Calculated properties

| crystal | case | functional | remark | d_min(F_ads-Y_surf) [Å] | maximum change in Xe–F bond length upon adsorption [Å] |
|---|---|---|---|---|---|
| XeF2 adsorption on fluorinated bixbyite Y2O3(111), bridging F coverage 3.1 nm⁻² | non-dissociative adsorption, θ = 0.52 nm⁻² | r2SCAN+rVV10 | at best metastable, as a reacted form is lower in r2SCAN+rVV10 | 2.42 | 0.070 |